Relaxed structures from a DFT study of Mg on Si's site next to S on O's site in SiO2 (P3221)

They can include metastable forms, forms that only their symmetry keeps from distorting, and reference structures, such as a clean host or a free molecule. Many lattices were held, and may come from another functional. Learned potentials proposed many of the starting structures, and made any amorphous part.

A supercell with the defect (1 Mg, 95 O, 1 S and 47 Si atoms, charge +1, net moment 1 μB), relaxed in HSE06:
144
Lattice="-12.2981 4.2602 0 -2.4596 -12.7805 0 7.3788 4.2602 10.8321" pbc="T T T"
Si -8.451 -6.316 0.019
Si -10.95 -1.951 0.015
Si -8.553 2.263 0.027
O -4.613 -10.395 0.518
O -6.953 -6.084 0.552
O -2.179 -5.927 0.56
O -4.635 -1.751 0.61
S -13.89 -7.439 0.741
O -11.781 -6.042 0.653
O -9.552 -1.737 0.724
O -12.014 2.449 0.66
O -7.097 2.516 0.658
O -12.1 -2.571 1.015
O -7.083 -2.507 1.134
O -4.537 -6.757 1.182
O -2.187 -2.532 1.151
O -9.546 1.675 1.154
O -4.625 1.766 1.171
O -9.343 -6.766 1.28
Si -3.584 -10.892 1.618
Si -10.849 -6.541 1.841
Si -6.016 -6.532 1.787
Si -1.227 -6.418 1.75
Si -8.5 -2.266 1.847
Si -3.644 -2.245 1.783
Si -10.978 1.986 1.821
Si -6.08 2.026 1.819
O -6.524 -7.912 2.446
O -1.652 -7.809 2.41
O -1.579 0.569 2.42
O -11.366 -7.927 2.496
O -9.024 -3.649 2.469
O -4.172 -3.593 2.473
O 0.791 -3.613 2.524
O -6.596 0.653 2.479
O -3.253 -9.762 2.697
O -6.029 -5.382 2.921
O -1.077 -5.325 2.895
O -3.548 -1.088 2.904
O 1.436 -1.114 2.929
O -10.842 -5.436 3.035
O -8.436 -1.143 2.99
O -5.994 3.162 2.958
Si -2.549 -8.556 3.518
Si -7.502 -8.489 3.597
Si -5.085 -4.274 3.613
Si -7.519 0.013 3.636
Si -2.587 0.003 3.583
Si -9.91 4.262 3.604
Si -9.944 -4.26 3.653
Si -0.171 -4.232 3.657
O -3.593 -7.535 4.213
O -8.409 -7.317 4.222
O -10.905 -3.103 4.233
O 1.405 1.142 4.191
O -3.474 1.207 4.175
O -6.002 -3.171 4.346
O -1.15 -3.144 4.32
O -8.475 1.133 4.283
O -1.612 -9.15 4.681
O -4.113 -4.982 4.691
O 0.735 -4.897 4.802
O -9.017 -4.83 4.842
O -1.749 -0.652 4.796
O -6.582 -0.631 4.777
O -9.054 3.643 4.81
O -4.144 3.657 4.782
Si -3.62 -6.365 5.348
Si 1.307 -6.27 5.419
Si -8.505 -6.244 5.42
Si -8.555 2.253 5.443
Si -3.622 2.263 5.39
Si 1.341 2.256 5.362
Si -6.104 -2.006 5.46
Si -1.244 -2.025 5.481
O -2.145 -6.139 5.956
O 2.787 2.47 6.027
O -7.055 -5.994 6.076
O 0.207 -1.756 6.117
O -9.542 -1.747 6.058
O -4.655 -1.733 6.111
O -7.099 2.504 6.078
O -2.179 2.508 6.065
O -4.638 1.703 6.513
O 0.3 1.811 6.517
O -7.053 5.972 6.549
O -4.604 -6.761 6.569
O 0.317 -6.797 6.577
O -7.103 -2.462 6.639
O 2.702 -2.488 6.57
O -2.26 -2.531 6.65
Si -6.054 -6.509 7.221
Si -1.156 -6.546 7.169
Si 1.264 -2.24 7.242
Si -6.081 1.96 7.198
Si 3.786 1.954 7.187
Si -1.131 2.065 7.201
Si -8.568 -2.205 7.263
Si -3.698 -2.2 7.308
O 3.243 0.59 7.848
O -1.654 -7.907 7.866
O 3.23 -7.856 7.91
O 0.764 -3.627 7.881
O -6.622 0.604 7.861
O -1.614 0.697 7.915
O -4.113 4.887 7.854
O -4.381 -3.413 8.126
O -1.141 -5.378 8.285
O 3.871 3.067 8.347
O -6.02 -5.405 8.411
O 3.748 -5.327 8.397
O 1.329 -1.105 8.387
O -3.536 -1.029 8.411
O -5.935 3.068 8.369
O -1.094 3.177 8.369
Si 2.3 -8.56 9.017
Si -0.186 -4.29 8.994
Si -2.482 -0.004 9.047
Si 2.266 0.044 9.014
Si -5.049 4.248 8.991
Si -0.154 4.31 9.026
Si 4.683 -4.18 9.06
Si -5.22 -4.259 9.19
O 3.721 -2.941 9.526
O 1.333 1.231 9.588
O -1.085 5.484 9.628
O 1.285 -7.499 9.677
O -1.123 -3.18 9.695
O -5.997 5.348 9.677
O -3.524 1.017 9.827
O -6.415 -3.323 9.994
O 0.75 -4.963 10.124
O -4.07 3.638 10.14
O -1.582 -0.665 10.192
O 3.145 -0.516 10.249
O 5.711 3.6 10.178
O 0.729 3.693 10.227
O -4.25 -4.858 10.315
O -6.773 -0.412 10.296
Si 1.254 -6.333 10.781
Si 3.718 -1.928 10.777
Mg -5.015 -0.173 10.786
Si 6.206 2.21 10.831
Si 1.283 2.293 10.804
